{"formula": "Ba₄CoO₅", "sg": "P4/nmm", "xc": "PBE+U", "maximum local magnetic moment [μB]": 2.44, "saturation magnetization [T]": 0.00, "energy advantage of parallel spin alignment over the best alternative arrangement [meV per magnetic atom]": -49}
{"formula": "U3Si", "sg": "Cmcm", "xc": "PBE", "maximum local magnetic moment [μB]": 0.94, "saturation magnetization [T]": 0.00, "Fermi-level spin polarization magnitude [%]": 0.0, "energy advantage of parallel spin alignment over the best alternative arrangement [meV per magnetic atom]": -6}
{"formula": "iron diantimonide", "sg": "Pnnm", "xc": "r2SCAN+rVV10", "maximum local magnetic moment [μB]": 1.50, "saturation magnetization [T]": 0.23, "Fermi-level spin polarization magnitude [%]": 60, "energy advantage of parallel spin alignment over the best alternative arrangement [meV per magnetic atom]": 3}
{"formula": "TiVO₄", "sg": "P2₁2₁2₁", "xc": "r2SCAN+U", "maximum local magnetic moment [μB]": 0.83, "saturation magnetization [T]": 0.21, "energy advantage of parallel spin alignment over the best alternative arrangement [meV per magnetic atom]": 6}
{"formula": "PdO(OH)", "sg": "P2₁", "xc": "HSE06", "maximum local magnetic moment [μB]": 0.56, "saturation magnetization [T]": 0.00}
{"formula": "Ag₂NiF₆", "sg": "I4̄", "xc": "r2SCAN+U", "maximum local magnetic moment [μB]": 1.52, "saturation magnetization [T]": 0.00}
{"formula": "Fe₃CoIr₂Si₂", "sg": "P4̄m2", "xc": "r²SCAN", "maximum local magnetic moment [μB]": 3.14, "saturation magnetization [T]": 1.30, "Fermi-level spin polarization magnitude [%]": 77, "energy advantage of parallel spin alignment over the best alternative arrangement [meV per magnetic atom]": 89}
{"formula": "KNi2F7", "sg": "Imma", "xc": "r2SCAN+U", "maximum local magnetic moment [μB]": 1.65, "saturation magnetization [T]": 0.17, "energy advantage of parallel spin alignment over the best alternative arrangement [meV per magnetic atom]": 9}
{"formula": "KTiCl₃", "sg": "P6₃/mmc", "xc": "r2SCAN+rVV10", "maximum local magnetic moment [μB]": 1.32, "saturation magnetization [T]": 0.00}
{"formula": "Gd₆PdGa₃", "sg": "Cm", "xc": "r²SCAN", "maximum local magnetic moment [μB]": 7.36, "saturation magnetization [T]": 2.15, "Fermi-level spin polarization magnitude [%]": 3, "energy advantage of parallel spin alignment over the best alternative arrangement [meV per magnetic atom]": 19}
{"formula": "LiMn₈Ge₃", "sg": "Cmcm", "xc": "r²SCAN", "maximum local magnetic moment [μB]": 3.66, "saturation magnetization [T]": 0.92, "Fermi-level spin polarization magnitude [%]": 27}
{"formula": "LiFeCr₄S₈", "sg": "F4̄3m", "xc": "r²SCAN", "maximum local magnetic moment [μB]": 3.53, "saturation magnetization [T]": 0.33, "energy advantage of parallel spin alignment over the best alternative arrangement [meV per magnetic atom]": -106}
{"formula": "Fe(HF2)F2", "sg": "Cc", "xc": "r2SCAN+U", "maximum local magnetic moment [μB]": 4.07, "saturation magnetization [T]": 0.00, "energy advantage of parallel spin alignment over the best alternative arrangement [meV per magnetic atom]": -77.6}
{"formula": "CuMnFeO₄", "sg": "Imma", "xc": "r²SCAN", "maximum local magnetic moment [μB]": 3.55, "saturation magnetization [T]": 0.00, "energy advantage of parallel spin alignment over the best alternative arrangement [meV per magnetic atom]": -113}
{"formula": "GdPt₉", "sg": "Cmmm", "xc": "PBE", "maximum local magnetic moment [μB]": 6.91, "saturation magnetization [T]": 0.00, "Fermi-level spin polarization magnitude [%]": 0.0, "energy advantage of parallel spin alignment over the best alternative arrangement [meV per magnetic atom]": -1}
{"formula": "SrCoRh₂Pd₂", "sg": "Cmmm", "xc": "r²SCAN", "maximum local magnetic moment [μB]": 2.31, "saturation magnetization [T]": 0.40, "Fermi-level spin polarization magnitude [%]": 29, "energy advantage of parallel spin alignment over the best alternative arrangement [meV per magnetic atom]": 38.2}
{"formula": "ScCr₂N₃", "sg": "P3̄m1", "xc": "r2SCAN+rVV10", "maximum local magnetic moment [μB]": 2.31, "saturation magnetization [T]": 0.00, "energy advantage of parallel spin alignment over the best alternative arrangement [meV per magnetic atom]": -177.2}
{"formula": "CrMnPt2", "sg": "I4/mmm", "xc": "PBE", "maximum local magnetic moment [μB]": 3.51, "saturation magnetization [T]": 0.00, "Fermi-level spin polarization magnitude [%]": 0.0}
{"formula": "NbCoPt2", "sg": "I4/mmm", "xc": "r2SCAN+rVV10", "remark": "the magnetic order is undecided", "maximum local magnetic moment [μB]": 1.77, "saturation magnetization [T]": 0.00, "Fermi-level spin polarization magnitude [%]": 0.0, "energy advantage of parallel spin alignment over the best alternative arrangement [meV per magnetic atom]": -2}
{"formula": "brownmillerite-type Sr₂MnAlO₅", "xc": "r2SCAN+U", "maximum local magnetic moment [μB]": 3.28, "saturation magnetization [T]": 0.00, "energy advantage of parallel spin alignment over the best alternative arrangement [meV per magnetic atom]": -9}
{"formula": "ThUC₄", "sg": "P4/mmm", "xc": "r²SCAN", "maximum local magnetic moment [μB]": 1.74, "saturation magnetization [T]": 0.00, "Fermi-level spin polarization magnitude [%]": 0.0, "energy advantage of parallel spin alignment over the best alternative arrangement [meV per magnetic atom]": -41}
{"formula": "MgMn₃Fe₈O₁₆", "sg": "Pm", "xc": "r2SCAN+U", "maximum local magnetic moment [μB]": 3.97, "saturation magnetization [T]": 0.57, "energy advantage of parallel spin alignment over the best alternative arrangement [meV per magnetic atom]": -190}
{"formula": "Ti₂Al", "sg": "Cmmm", "xc": "r²SCAN", "maximum local magnetic moment [μB]": 0.74, "saturation magnetization [T]": 0.37, "Fermi-level spin polarization magnitude [%]": 19, "energy advantage of parallel spin alignment over the best alternative arrangement [meV per magnetic atom]": 10}
{"formula": "LiCuRuF₆", "sg": "C2", "xc": "r2SCAN+rVV10", "maximum local magnetic moment [μB]": 0.76, "saturation magnetization [T]": 0.24, "energy advantage of parallel spin alignment over the best alternative arrangement [meV per magnetic atom]": 7}